DFT results

compound, system, functional, remark, result
amorphous SiO2 surface with 4.1 OH groups per nm², "band of the symmetric C-H stretch of CH3 bonded to C (mixed with the antisymmetric C-H stretch of CH2 bonded to C and N; one mode per cell) at the reacting site after the step (O)2Hf(NEtMe)2* + H2O → (O)2Hf(NEtMe)(OH)* + HNEtMe (earlier: Hf(NEtMe)4 binds at O-H and loses NEtMe as HNEtMe, then the grafted group loses NEtMe as HNEtMe to another O-H), cell covering 1.5 square nanometres", rev-vdW-DF2, "such values missed their lab check in r2SCAN+rVV10; one small patch, and a learned potential made the glass; the product may have lower forms", harmonic wavenumber 2942 cm-1
clean Ru(0001), "band of the rock of CH3 bonded to three Ru (the higher in wavenumber of 2 such; one mode per cell) at the reacting site after the step GaMe3 → GaMe2* + Me*, cell covering 1.0 square nanometres", r²SCAN+rVV10, such values missed their lab check in r2SCAN+rVV10; the product may have lower forms, harmonic wavenumber 472 cm-1; harmonic wavenumber with D in place of H 355 cm-1